DFT results

crystal  space group  case  functional  remark  result
alpha-quartz SiO2  P3221  P on Si's site next to a vacancy of O, charge 0, spin 1/2, about C1 symmetry, nucleus: O with 1 Si at 1.62 Å and 1 P at 1.64 Å, 4.11 Å from the atom with the most spin  PBEsol on HSE06 geometries  -  isotropic ¹⁷O hyperfine coupling a -86.3 MHz; axial ¹⁷O hyperfine coupling b (A∥ = a + 2b) -15.0 MHz; quadrupole coupling eQVzz/h of ¹⁷O -6.24 MHz; net spin on the atom (in its Voronoi cell) 0.096 electrons
monoclinic HfO2  P21/c  vacancy of O next to a vacancy of O, charge -1, spin 1/2, on the O site with 4 Hf at a mean 2.20 Å and the O site with 4 Hf at a mean 2.20 Å, about Ci symmetry, nucleus: O with 3 Hf at 2.03 to 2.11 Å, 3.6 Å from the atom with the most spin, mean of 2 alike  r²SCAN on HSE06 geometries  in a test radical the isotropic part was over 25% off the all-electron value  isotropic ¹⁷O hyperfine coupling a -6.57 MHz; axial ¹⁷O hyperfine coupling b (A∥ = a + 2b) -2.12 MHz
α-Al2O3  -  C(i), charge +3, spin 1/2, about C1 symmetry, nucleus: O with 4 Al at 1.86 to 1.98 Å, 2.44 Å from the atom with the most spin  DD-PBE0 on HSE06 geometries  a lower, rearranged state exists  isotropic ¹⁷O hyperfine coupling a -16.2 MHz; axial ¹⁷O hyperfine coupling b (A∥ = a + 2b) -6.59 MHz; quadrupole coupling eQVzz/h of ¹⁷O 2.66 MHz; net spin on the atom (in its Voronoi cell) 0.037 electrons
ZnGaInO4  #10  Rh(Ga), Ga and Zn ordered in rows, charge +1, spin 1/2, about Cs symmetry, nucleus: O with 1 Rh at 1.99 Å and 3 In at 2.22 to 2.28 Å, 1.99 Å from the atom with the most spin  r²SCAN on HSE06 geometries  in a test radical the isotropic part was over 25% off the all-electron value  isotropic ¹⁷O hyperfine coupling a -2.32 MHz; axial ¹⁷O hyperfine coupling b (A∥ = a + 2b) -1.83 MHz
ordered Hf0.5Zr0.5O2  #7  V(Hf)–V(O) center, polar orthorhombic phase, Hf and Zr in alternate (001) planes, charge -3, spin 1/2, on the O site with 2 Hf and 1 Zr at a mean 2.11 Å, about C1 symmetry, nucleus: O with 2 Hf at 2.11 to 2.24 Å and 2 Zr at 2.13 to 2.28 Å, 2.28 Å from the atom with the most spin  HSE06  -  isotropic ¹⁷O hyperfine coupling a -16.6 MHz; axial ¹⁷O hyperfine coupling b (A∥ = a + 2b) -1.60 MHz; quadrupole coupling eQVzz/h of ¹⁷O -1.18 MHz; field-gradient asymmetry η 0.19; net spin on the atom (in its Voronoi cell) 0.015 electrons; net s spin on the atom (in its PAW sphere) 0.002 electrons